DFT results

Calculations on Fe3PtNi12 (P4/mmm) with PBEsol yield a V/N of 10.9 Å³ per atom.
With r2SCAN, we obtain for orthorhombic NaAu3ZrSe2S2 (Cmm2) (remark: doubtful: two programs disagree under PBEsol) a V/N of 25.4 Å³ per atom.
With r2SCAN, we obtain for orthorhombic Ta11W (Cmmm) (+1.5% biaxial strain in the (001) plane) a V/N of 18.1 Å³ per atom.
Calculations on trigonal Ta3WTi2C6 (P-3m1) (-1% uniaxial strain along [11-20]) with MACE-MPA-0 (machine-learned potential) yield a V/N of 10.7 Å³ per atom.
Calculations on tetragonal Zr3Ru2Pt (P4/mmm) (+3% biaxial strain in the (001) plane) with r2SCAN yield a V/N of 18.0 Å³ per atom.
Calculations on rhombohedral FeNiF6 (R-3) (at 4 GPa) with PBEsol yield a V/N of 10.7 Å³ per atom.
Calculations on monoclinic ZrTi6C2N5 (Cm) (-1% uniaxial strain along [010]) with GFN1-xTB (tight binding) yield a V/N of 9.5 Å³ per atom.
With PBEsol, we obtain for orthorhombic LaTaN2O (Fmmm) (+0.75% biaxial strain in the (001) plane) a V/N of 13.1 Å³ per atom.
With BEEF-vdW, we obtain for tetragonal BiInOS2 (P4/nmm) a V/N of 20.8 Å³ per atom.
With PBEsol, we obtain for tetragonal HoCoC (P42/mmc) (at 5 GPa) a V/N of 13.9 Å³ per atom.
Calculations on orthorhombic Sm2YMn4Sn4 (Immm) with PET-OMat-S (machine-learned potential) yield a V/N of 22.5 Å³ per atom.
Calculations on monoclinic ZrTi2PdNi3P4 (Pm) (-1.5% biaxial strain in the (001) plane) with CHGNet 0.3.0 (machine-learned potential) yield a V/N of 14.2 Å³ per atom.